| Crystal | Space group | System | experiment | Functional | Remark | Result |
|---|---|---|---|---|---|---|
| Zr4InTe8 | R-3m | neutral Zr vacancy (site 1 of 2), 26-atom cell, from the pure elements | - | PBEsol | - | formation energy 2.89 eV |
| U2Ir2Sn | P4/mbm | - | - | HSE06 | - | density of states within about 0.4 eV of the Fermi level 0.560 states/eV per atom; spin polarisation near the Fermi level 23.88 %; largest spin moment on one atom 1.901 μB |
| BiPbSbO6 | #149 | - | - | AM05 | - | energy of mixing from PbSb2O6 and PbBi2O6 in the P-31m structure 4.266 meV/atom |
| Ga2In3Sc3N8 | #8 | neutral In-on-Ga antisite (6-fold site), 48-atom cell, from the pure elements | - | PET-OMAD-S (machine-learned potential) | - | formation energy 0.55 eV |
| Ti2Cl3I3 | Amm2 | Sn substituting for Ti, 1 in 8 | - | SOGGA | doubtful: the moment doesn't fit the electron count, so bands are partly filled on this k-mesh | net spin moment of the cell 2.501 μB; largest spin moment on one atom 0.686 μB |
| Al4Ga4NP7 | #8 | neutral interstitial O, 32-atom cell | - | HISS | doubtful: the cells may differ in a second way, such as a distortion that only some of them made, so their differences needn't come from the stated change | theoretical widest gap near the Fermi level 2.119 eV; theoretical gap between filled and empty levels 2.119 eV |
| (101)-oriented AlAg2 surface | #129 | 11.1 Å film | - | PBEsol | - | work function 4.28 eV |
| Sn6Pd6Ca | #12 | Sb atom occupying a Sn lattice site (site 2 of 3), 1 in 12 | - | LDA | - | density of states within about 0.4 eV of the Fermi level 0.425 states/eV per atom |
| (100)-oriented GaZrSe surface | #129 | 5.5 Å film | - | PBEsol | - | density of states within about 0.2 eV of the Fermi level 0.611 states/eV per atom |
| SnIn12Ca3 | #123 | - | - | HSE06 | - | density of states within about 0.4 eV of the Fermi level 0.426 states/eV per atom |
| (110)-oriented Co3Rh surface | #123 | 3.6 Å film | - | PBEsol | - | work function 4.83 eV |
| IrCrVSi | #216 | - | - | MS2 | - | density of states within about 0.4 eV of the Fermi level 0.358 states/eV per atom |
| HfZrV4 | F-43m | neutral V vacancy, 24-atom cell | - | r2SCAN | - | mean outward shift of the defect site's first shell of neighbours -0.150 Å; largest shift of a host atom 0.184 Å |
| (010)-oriented Sc6Sb5Se surface | #12 | 6.1 Å film | - | r2SCAN | - | density of states within about 0.2 eV of the Fermi level 0.561 states/eV per atom |
| Pt3Mn2Ti | #65 | - | - | r2SCAN | not the ground state; doubtful | net magnetic moment 1.33 μB per atom |
| LaBiAl2O6 | R3 | Pb substituting for Bi, 1 in 4 | - | PBEsol | - | substitution energy 1.30 eV |
| TiPt4Se5Te5 | P3m1 | S substituting for Te (site 2 of 5), 1 in 15 | - | r2SCAN | - | density of states within about 0.4 eV of the Fermi level 0.365 states/eV per atom; spin polarisation near the Fermi level 8.91 %; net spin moment of the cell 0.375 μB; largest spin moment on one atom 0.150 μB |
| SnCuMgS4 | #74 | Sb atom occupying a Mg lattice site, 1 in 4 | - | r2SCAN | - | density of states within about 0.4 eV of the Fermi level 0.437 states/eV per atom |
| (10-10)-oriented Pt5W surface | #155 | 4.2 Å film | - | r2SCAN | - | work function 5.14 eV |
| VB2F8 | #12 | O atom occupying a F lattice site (site 3 of 3), 3.12% O | - | rMS-RPBEl | - | net spin moment of the cell 11 μB; largest spin moment on one atom 2.738 μB |
| Ba2SiSSe3 | #11 | - | - | PBEsol+D3(BJ) | - | theoretical widest gap near the Fermi level 2.385 eV; theoretical gap between filled and empty levels 2.385 eV |
| zinc-blende BeO | - | N atom occupying an O lattice site, 1 in 27 | undoped BeO (P63mc): band gap 10.4 eV | r2SCAN | - | theoretical widest gap near the Fermi level 6.645 eV; theoretical gap between filled and empty levels 0.000 eV |
| RhSbSe4 | #12 | two-dimensional crystal, 1 layer | - | HISS+SOC | - | theoretical band gap 1.44 eV |
| (100)-oriented PtK2Sb2 surface | #63 | 13.8 Å film | - | HSE06 | - | electron affinity 2.13 eV |